Simulation summary

The (10-10) surface of AuNiBi2 (P-3m1) (7.5 Å film) was studied in HSE06, where its work function Φ equals 4.39 eV.
The (110) surface of NbMo (Pm-3m) (11.3 Å film) was studied in WC, where its work function Φ equals 4.16 eV.
Within r2SCAN, a NaCl-type UAs(001) slab (11.4 Å thick layer) is found to have a work function Φ of 3.84 eV.
A (110) film of IrCo2Al (approximately 7 Å thick, with Cu on the outermost Al sites) was studied in r2SCAN (remark: doubtful), where its work function Φ equals 4.79 eV.